First-principles data

reduced-density amorphous InGaZnO4 (ρ = 5.24 g cm⁻³), Zn atom (bonded to 4 O at 1.87 to 2.10 Å), defect-free, quenched sample 7 / DFT-r2SCAN (remark: such values missed their lab check; a learned potential made the glass) / quadrupole coupling C_Q of ⁶⁷Zn: -29.9 MHz / field-gradient asymmetry η: 0.24